DFT results

crystal	space group	case	functional	remark	maximum zone-center phonon frequency (no LO-TO splitting) [cm^-1]
RuSi2	Fm-3m, No. 225	-	LDA	without LO-TO splitting	279
MoS2	-	freestanding sheet, uniaxially strained by -1% along a shortest lattice vector	PBE	without LO-TO splitting	460
L12 NbRu3	-	-	PBEsol	without LO-TO splitting	209
Cu4Br3Cl	Pm-3m, No. 221	-	GFN1-xTB (tight binding)	without LO-TO splitting	175
Sc5InN6	C2/m	-	MACE-MPA-0 (machine-learned potential)	without LO-TO splitting	610
BaSrIn4Sb4	P-3m1, No. 164	-	PET-OMat-S (machine-learned potential)	without LO-TO splitting	172
WMoS2Se2	P-6m2, No. 187	-	LDA	without LO-TO splitting	462
B2 PtTi	-	-	PET-OMat-S (machine-learned potential)	without LO-TO splitting	147